At the ωB97M-V//ωB97X-D3(BJ) level, the reaction SiHBr(g) + e⁻ → SiH⁻(g) + Br(g) (remark: not checked against measurements) shows a 0 K thermochemical threshold energy of 2.62 eV. At the DFT-PBEsol level, Pb2BiAuTe2S3 in Pmmn (r2SCAN structure, axes a < c < b) (remark: without dispersion, so weakly bound layers or chains may lie too far apart) shows a ballistic-limit conductance per cross-sectional area, current crossing the (001) plane of 0.00583 ×10¹⁵ S/m², a ballistic-limit conductance per cross-sectional area, current crossing the (100) plane of 0.115 ×10¹⁵ S/m², a ballistic-limit conductance per cross-sectional area, current crossing the (010) plane of 0.0963 ×10¹⁵ S/m², a ballistic-limit conductance per cross-sectional area, current crossing the (110) plane of 0.118 ×10¹⁵ S/m², a ballistic-limit conductance per cross-sectional area, current crossing the (101) plane of 0.106 ×10¹⁵ S/m² and a ballistic-limit conductance per cross-sectional area, current crossing the (011) plane of 0.0590 ×10¹⁵ S/m². At the rev-vdW-DF2 level, an ordered monolayer of the thiol C10H5F17S (R-SH → RS* + ½ H2, R = 1H,1H,2H,2H-perfluorodecyl) on clean Mo(110) (areal density 3.58 nm⁻², 1-molecule supercell) (remark: this kind of calculation missed its lab check) shows a monolayer thickness d between the uppermost atoms of the uncoated substrate and of the molecules, neglecting H of 14.2 Å. According to B2GP-PLYP-D3(BJ)//ωB97X-D3(BJ), the gas-phase dissociative electron attachment e⁻ + W(CO)(NO) → W(CO) + NO⁻ (remark: not checked against measurements; spin-contaminated; a ground state's spin is unsure) has a 0 K thermochemical threshold energy of 3.48 eV.